Simulation summary

β-Si3N4(10-10) after exchange of 4.5 N/nm² for F at a F:N ratio of 3:1, starting from the bare surface, removal of one surface atom as SiF4(g), 1.32 nm² cell by rev-vdW-DF2//r2SCAN+rVV10 (remark: not checked against measurements; a rebuilt layer, which a real surface needn't reach; an upper bound) => E_rem, lowest value among the sites found, any ligands sourced from the surface 5.45 eV
the reaction N2H4* → NH2NH* + H* on Ru(10-11) by rev-vdW-DF2 (remark: not checked against measurements) => Δ_rE for separately adsorbed species -0.89 eV
fluorinated m-HfO2(-111) with 18.3 F/nm², ligand transfer F* + Zn(C2H5)2 → C2H5* + ZnF(C2H5), which hands C2H5 to a top Hf atom (originally bonded to 5 F and 3 O), 1.31 nm² cell by r2SCAN+rVV10 (remark: the starting site has a lower form; the surface is metastable, as it has a lower form) => bond length of the newly formed C–Hf bond in the product state 2.20 Å
amorphous In-Ga-Zn oxide (In:Ga:Zn = 5:1:3), metal with a share of the trapped electrons at an O vacancy holding one H (charge -1; with two electrons trapped on metals) by HSE06 ΔSCF on r2SCAN geometries (remark: not checked against measurements; a learned potential made the glass; most sites may ionize in a larger cell; most sites are probably less stable than at charge +1) => In 3d binding energy shift scatter (1σ, 10 sites where the selected atom is In) 0.17 eV
gadolinium-doped wurtzite AlN (16.7% of cation sites), stress-free, one quasi-random Al40Gd8N48 cell by HSE (remark: not checked against measurements) => lattice constant a 3.231 Å, lattice parameter c 5.101 Å
an isolated pair of neutral Tc and Rh atoms, lowest electronic state found, head-on collision, by centre-of-mass energy by scalar-relativistic MP2 (remark: not checked against measurements; far from CCSD(T), as second order isn't enough) => closest-approach distance at 1 eV 1.613 Å, closest-approach distance at 3 eV 1.570 Å, closest-approach distance at 10 eV 1.476 Å, closest-approach distance at 30 eV 1.330 Å
gaseous ZrCl2(NEt2)⁺, singlet, rearranged, cation of: dichloro(diethylamido)zirconium by ωB97X-D3(BJ) => ZPVE 3.868 eV
amorphous SiO2 surface bearing 4.1 OH groups per nm², bis(ethylcyclopentadienyl)ruthenium adsorbed on a full inhibitor layer of 1,2,4-triazole (bound by triazole + OH* → C2H2N3* + H2O; 3.4 per nm²), 1.45 nm² cell by transition-state theory on rev-vdW-DF2//r2SCAN+rVV10 (remark: not checked against measurements; one patch of a glass that a learned potential made; the slab has a lower form; with estimated vibrations) => Arrhenius activation energy for molecular desorption (250 °C) 0.60 eV, log10 of the first-order rate constant for molecular desorption in s⁻¹ at 150 °C 11.1, log10 of the first-order rate constant for molecular desorption in s⁻¹ at 250 °C 12.5
the reaction AlH(CH3)2* → AlH(CH3)* + CH3* on Al/Ni-terminated NiAl(110) precovered with 12.8 Al per nm², 0.94 nm² cell by optB88-vdW//rev-vdW-DF2 (remark: this method puts whole depositions too far uphill; an adsorbed state may be short-lived; the surface itself rearranges) => Δ_rE for separately adsorbed species 0.08 eV
amorphous In-Ga-Zn oxide (In:Ga:Zn = 2:1:1), O atom (bonded to 1 In, 1 Ga and 1 Zn at 1.86 to 2.14 Å), defect-free, quenched sample 6 by r2SCAN with semicore states (remark: such values missed their lab check; a learned potential made the glass; the sign means little, as η is near 1) => ¹⁷O quadrupolar coupling constant C_Q 4.82 MHz
Ti(NH2)Cl3 adsorbed on N/Ti-terminated TiN(100) by r2SCAN+rVV10//rev-vdW-DF2 (remark: the same calculation in rev-vdW-DF2 missed its lab check) => energy of formation from Ti(s), HCl(g), NH3(g) and H2(g) -8.75 eV
the gas-phase reaction SiMe2Cl2 + HF → SiMe2FCl + HCl by PBE0-D3(BJ) => enthalpy change of the reaction at 298 K -37.7 kJ/mol, ΔS(298 K, 1 bar) for the reaction 8 J/(mol K)
amorphous In-Ga oxide (In:Ga = 3:1), In atom (bonded to 5 O; 3.63 Å from the defect) at an O vacancy holding two H (charge 0; as two H on metals; the missing O was bonded to 3 In; nearest metals In at 1.9 Å, In at 2.1 Å, In at 2.1 Å, In at 3.7 Å and In at 3.7 Å) by r²SCAN (remark: not checked against measurements; a learned potential made the glass; with the core hole its sign may differ) => initial-state chemical shift of the In 1s binding energy from its mean in the defect-free film -0.15 eV, defect-induced initial-state shift in the In 1s binding energy of the same atom 0.07 eV
cubic aluminium (Al) (space group Fm-3m), suspended (100)-oriented film, 0.8 nm in thickness,, 4 atomic layers, 300 K, current along [001] by PBEsol on rescaled r2SCAN geometries (remark: not checked against measurements) => G_ball/W (ΔE_F = -0.2 eV) 15.6 G₀/nm, G_ball/W (ΔE_F = -0.1 eV) 16.2 G₀/nm, G_ball/W (ΔE_F = +0.1 eV) 16.7 G₀/nm, G_ball/W (ΔE_F = +0.2 eV) 16.9 G₀/nm
isolated neutral K–Tc atom pair, lowest electronic state found, classical scattering by the repulsive part of the potential, Tc striking K at rest, by laboratory energy by scalar-relativistic r2SCAN (remark: not checked against measurements) => stopping cross section due to elastic nuclear collisions at 350 eV 564 eV Å², stopping cross section due to elastic nuclear collisions at 1051 eV 1040 eV Å², stopping cross section due to elastic nuclear collisions at 3504 eV 1840 eV Å², stopping cross section due to elastic nuclear collisions at 10512 eV 2700 eV Å²
CH3CN–NiSi(010) adsorption system (nickel/silicon surface termination, Miller indices in the b < a < c setting) by rev-vdW-DF2 (remark: this method missed its lab check on binding energies) => adsorption Gibbs free energy ΔG_ads(T, p) at T = 200 °C and p = 10 Pa, harmonic approximation -0.47 eV, adsorption Gibbs free energy ΔG_ads(T, p) at T = 300 °C and p = 10 Pa, harmonic approximation -0.22 eV, adsorption Gibbs free energy ΔG_ads(T, p) at T = 400 °C and p = 10 Pa, harmonic approximation 0.03 eV
C_1 on Ir(111) by r2SCAN+rVV10 (remark: this method missed its lab check on barriers) => adatom migration barrier for hopping in the most favorable direction 0.751 eV
Al(C2H5)2* → Al(C2H5)* + C2H5* on Al/Ir-terminated IrAl(110) by RPBE//rev-vdW-DF2 => activation energy (E_a) relative to the adsorbed reactant state 0.30 eV
gas-phase reaction SiH(NMe2)3 + H2O → Si(NMe2)3(OH) + H2 by transition-state theory on PBE0-D3(BJ) (remark: not checked against measurements; the barrier from the reactants' complex may be much higher) => log10 of the pseudo-first-order rate coefficient (s⁻¹) at 200 °C under 100 Pa of the co-reactant -13.5, log10 of the pseudo-first-order rate coefficient (s⁻¹) at 300 °C under 100 Pa of the co-reactant -10.8, log10 of the pseudo-first-order rate coefficient (s⁻¹) at 400 °C under 100 Pa of the co-reactant -8.9
lone Cu ad-atom directly on MgO(100), with no layer in between by transition-state theory on PBEsol with r2SCAN+rVV10's prefactor (remark: the same calculation in r2SCAN+rVV10 missed its lab check on barriers) => site-to-site jump frequency per path along the easiest direction at 25 °C 2200 s⁻¹, site-to-site jump frequency per path along the easiest direction at 100 °C 140000 s⁻¹, site-to-site jump frequency per path along the easiest direction at 250 °C 1.5e+07 s⁻¹, site-to-site jump frequency per path along the easiest direction at 400 °C 2e+08 s⁻¹
Cl⁻ + SiFClBr⁺ ion-pair channel of gas-phase SiFCl2Br under electron impact by PBE0-D3(BJ)//ωB97X-D3(BJ) (remark: not checked against measurements) => thermochemical onset at 0 K 9.23 eV
amorphous InGaZnO4, In atom (bonded to 5 O; 3.78 Å from the defect) at interstitial H (charge -1; as H on metal; nearest metals In at 1.9 Å, In at 2.0 Å, Zn at 3.3 Å, Zn at 3.3 Å and Ga at 3.3 Å) by LAK on r2SCAN geometries (remark: such values missed their lab check, which had only other elements; a learned potential made the glass; usually not the lowest form at this charge) => ¹¹⁵In quadrupolar coupling constant C_Q -302 MHz
zinc blende Ge0.5Si0.5 (space group F-43m), fluorine interstitial, ordered model, charge -1, no free-carrier scattering by PBEsol (partly with r2SCAN force constants) + T-matrix and Boltzmann transport (remark: the same calculation in r2SCAN missed its lab check on dopants that give free carriers; the real, disordered material conducts heat much less well) => phonon thermal conductivity at 300 K and a defect density of 1 × 10¹⁷ cm⁻³ 109 W/mK, lattice thermal conductivity κ_L (300 K, 1e18 defects/cm³) 108 W/mK, lattice thermal conductivity κ_l (300 K, 1e19 defects/cm³) 102 W/mK, lattice thermal conductivity at 300 K for a defect concentration of 1 × 10²⁰ cm⁻³ 73.4 W/mK, κ_lat(300 K) at a defect concentration of 1×10²¹ cm⁻³ 34.3 W/mK
fragmentation of surface-bound Mo(CO)2 into surface-bound Mo(CO) and CO on the silicon-terminated (10-11) face of MoSi2 in its hexagonal form by optB88-vdW//rev-vdW-DF2 (remark: this method puts whole depositions too far uphill; the surface itself rearranges) => Δ_rE for separately adsorbed species 0.53 eV